Computed values

Ta3GeS4O (space group P-6m2) by PET-OMat-S (machine-learned potential) → mean atomic volume 19 Å^3/atom
SnSi4Ge5 (space group I-4), +0.5% uniaxial strain along [001] by GGA-PBEsol → hole effective mass (harmonic mean over directions) 0.124 m₀, strain energy per atom 0.159 meV per atom, applied uniaxial stress (σ > 0 for tension) 0.488 GPa
LaScAl2O6 (space group Fm-3m) by GGA-PBEsol → hole effective mass (harmonic mean over directions) 0.710 m₀
SnS2 (space group I-42d) by MACE-MPA-0+D3(BJ) (machine-learned potential) → energy relative to the Fd-3m phase 125.9 meV per atom
CaZn3Se4 (space group Amm2) by WC (remark: doubtful: it includes the strain energy of another functional's geometry) → formation energy -0.8 eV per atom
La2ZnZrO6 (space group Fm-3m) by DFT-LDA → electron effective mass m* 0.67 m₀
HfNb2CN2 (space group I4mm), constrained to the TiNb2CN2 lattice by r²SCAN → calculated electronic band gap 0.0 eV
RuAsSb (space group Pmn21) by r²SCAN → mean atomic volume 19 Å^3/atom